1. subsurface interstitial S under the Al-terminated θ-CuAl2(001) surface, 1.4 S atoms/nm², most stable site 2.15 to 5 Å deep: rev-vdW-DF2 vibrational wavenumber of S in the frozen host (lowest of its three modes) 275 cm⁻¹, S local vibrational mode (LVM) frequency, middle of three, host frozen 289 cm⁻¹, frequency ν of the stiffest of the three localized S modes with the host held fixed 313 cm⁻¹